First-principles data

We ran DFT (PBE) on cubic CuCr₄VS₈ (F4̄3m, no. 216) (+1.5% biaxial strain parallel to (001)) (remark: not the ground state) and found that its theoretical density is 3.834 g/cm^3, its mean nearest-neighbour distance is 2.336 Å, its shortest Cr nearest-neighbour distance is 2.370 Å, its d_max from Cr to its first coordination shell is 2.463 Å and its relative change in the (001) interplanar spacing is -1.536 %.